phonons alone in PBEsol, at 300 K predicts that CaBi (P63/mmc) has a 300 K mean free path of conduction electrons of 10.8 nm.